Computed values

* zinc blende AlN doped with Si on 18.8% of cation sites, charge-compensated by cation vacancies on 6.25% of cation sites, cell and ions relaxed to zero stress, single Al36Si9N48 SQS cell: r2SCAN+rVV10 (remark: not checked against measurements) energy referenced to the wurtzite polymorph 64.0 meV per formula unit
* Mg/Ti co-substituted GaN in the layered hexagonal phase, kept flat, with cation-site fractions of 12.5% and 12.5%, respectively, cell and ions relaxed to zero stress, single Ga36Mg6Ti6N48 SQS cell: r2SCAN (remark: not checked against measurements) energy referenced to the wurtzite polymorph 301.9 meV per formula unit
* nitrogen-deficient layered hexagonal AlN (no buckling allowed) with Zn at a cation fraction of 18.8% compensated by vacancies at 6.25% of the nitrogen positions, cell and ions relaxed to zero stress, single Al39Zn9N45 SQS cell: r2SCAN (remark: not checked against measurements) energy referenced to the wurtzite polymorph 179.6 meV per formula unit
* zinc blende GaN co-doped with 6.25% Zn and 2.08% Mo on the cation sites, cell and ions relaxed to zero stress, single Ga44Zn3MoN48 SQS cell: r2SCAN+rVV10 (remark: not checked against measurements) energy referenced to the wurtzite polymorph 2.7 meV per formula unit
* zinc blende GaN doped with Zr on 12.5% of cation sites, charge-compensated by cation vacancies on 4.17% of cation sites, cell and ions relaxed to zero stress, single Ga40Zr6N48 SQS cell: PBEsol (remark: not checked against measurements) energy referenced to the wurtzite polymorph 41.9 meV per formula unit
* layered hexagonal (held flat) Ga0.75Sc0.25N with O on 6.25% of the anion sites and compensating vacancies on 2.08% of the cation sites, stress-free, one quasi-random Ga35Sc12N45O3 cell: PBEsol (remark: not checked against measurements) energy referenced to the wurtzite polymorph 224.9 meV per formula unit
* rock salt ZnO with Mg on 50% of the cation sites, stress-free, one quasi-random Zn24Mg24O48 cell: HSE06 on r2SCAN+rVV10 geometries (remark: the same calculation in r2SCAN+rVV10 missed its lab check) energy referenced to the wurtzite polymorph 41.2 meV per formula unit
* zinc blende GaN co-doped with 4.17% Mg and 4.17% Hf on the cation sites, cell and ions relaxed to zero stress, single Ga44Mg2Hf2N48 SQS cell: r2SCAN (remark: not checked against measurements) energy referenced to the wurtzite polymorph 28.2 meV per formula unit
* zinc blende AlN co-doped with 12.5% Zn and 12.5% Zr on the cation sites, cell and ions relaxed to zero stress, single Al36Zn6Zr6N48 SQS cell: PBEsol (remark: not checked against measurements) energy referenced to the wurtzite polymorph 28.1 meV per formula unit
* rock-salt phase of Al0.67Sc0.33N containing 6.25 at.% Mg (cation basis) with a compensating N-site vacancy fraction of 2.08%, cell and ions relaxed to zero stress, single Al29Sc16Mg3N47 SQS cell: HSE06 on r2SCAN+rVV10 geometries (remark: the same calculation in r2SCAN+rVV10 missed its lab check) energy referenced to the wurtzite polymorph 68.4 meV per formula unit
* rock salt GaN with Mg on 25% of the cation sites and Ta on 12.5% of the cation sites, stress-free, one quasi-random Ga30Mg12Ta6N48 cell: r2SCAN+rVV10 (remark: this method missed its lab check) energy referenced to the wurtzite polymorph 372.5 meV per formula unit
* zincblende GaN with 25% Sc cation substitution, cell and ions relaxed to zero stress, single Ga36Sc12N48 SQS cell: r2SCAN+rVV10 (remark: not checked against measurements) energy referenced to the wurtzite polymorph 35.0 meV per formula unit
* zincblende GaN with 16.7% Dy cation substitution, cell and ions relaxed to zero stress, single Ga40Dy8N48 SQS cell: r2SCAN (remark: not checked against measurements) energy referenced to the wurtzite polymorph 45.0 meV per formula unit
* rock-salt phase of Al0.75Sc0.25N containing 6.25 at.% Be (cation basis) with a compensating N-site vacancy fraction of 2.08%, cell and ions relaxed to zero stress, single Al33Sc12Be3N47 SQS cell: HSE06 on r2SCAN+rVV10 geometries (remark: the same calculation in r2SCAN+rVV10 missed its lab check) energy referenced to the wurtzite polymorph 163.3 meV per formula unit
* zincblende AlN with 8.33% Er cation substitution, cell and ions relaxed to zero stress, single Al44Er4N48 SQS cell: PBEsol (remark: not checked against measurements) energy referenced to the wurtzite polymorph 55.4 meV per formula unit
* Ca/Ta co-substituted GaN in the layered hexagonal phase, kept flat, with cation-site fractions of 33.3% and 16.7%, respectively, cell and ions relaxed to zero stress, single Ga24Ca16Ta8N48 SQS cell: LDA (remark: not checked against measurements) energy referenced to the wurtzite polymorph 93.2 meV per formula unit
* zinc blende AlN with Mg on 4.17% of the cation sites and Sn on 4.17% of the cation sites, stress-free, one quasi-random Al44Mg2Sn2N48 cell: LDA (remark: not checked against measurements) energy referenced to the wurtzite polymorph 52.6 meV per formula unit
* rock salt AlN with Be on 16.7% of the cation sites and Hf on 16.7% of the cation sites, stress-free, one quasi-random Al32Be8Hf8N48 cell: HSE06 on r2SCAN+rVV10 geometries (remark: the same calculation in r2SCAN+rVV10 missed its lab check) energy referenced to the wurtzite polymorph 219.9 meV per formula unit
* AlN with 33.3% cation-site Yb doping in the layered-hexagonal (h-BN-type) phase, layers held planar, cell and ions relaxed to zero stress, single Al32Yb16N48 SQS cell: LDA (remark: not checked against measurements) energy referenced to the wurtzite polymorph 140.2 meV per formula unit
* Sr/Ti co-substituted GaN in the layered hexagonal phase, kept flat, with cation-site fractions of 8.33% and 8.33%, respectively, cell and ions relaxed to zero stress, single Ga40Sr4Ti4N48 SQS cell: PBEsol (remark: not checked against measurements) energy referenced to the wurtzite polymorph 364.3 meV per formula unit
* Ca/Zr co-substituted AlN in the layered hexagonal phase, kept flat, with cation-site fractions of 25% and 25%, respectively, cell and ions relaxed to zero stress, single Al24Ca12Zr12N48 SQS cell: r2SCAN (remark: not checked against measurements) energy referenced to the wurtzite polymorph 117.2 meV per formula unit
* zincblende Al0.67Sc0.33N with 16.7% Ga cation substitution, cell and ions relaxed to zero stress, single Al24Sc16Ga8N48 SQS cell: HSE06 on r2SCAN+rVV10 geometries (remark: not checked against measurements) energy referenced to the wurtzite polymorph 96.7 meV per formula unit
* zincblende Al0.75Sc0.25N with 8.33% B cation substitution, cell and ions relaxed to zero stress, single Al32Sc12B4N48 SQS cell: r2SCAN (remark: not checked against measurements) energy referenced to the wurtzite polymorph 96.0 meV per formula unit
* Ca/Ta co-substituted AlN in the layered hexagonal phase, kept flat, with cation-site fractions of 25% and 12.5%, respectively, cell and ions relaxed to zero stress, single Al30Ca12Ta6N48 SQS cell: HSE06 on r2SCAN+rVV10 geometries (remark: not checked against measurements) energy referenced to the wurtzite polymorph 159.1 meV per formula unit